r2SCAN with HSE06's shift run on amorphous In0.66Si0.18Ga0.16O1.59 (remark: a learned potential made the glass) finished: refractive index n at λ = 633 nm = 1.952
r2SCAN with HSE06's shift run on amorphous SiLaAlOxNy (Si:La:Al = 65:30:5, O:N = 81:19) (remark: a learned potential made the glass) finished: refractive index n at λ = 633 nm = 1.795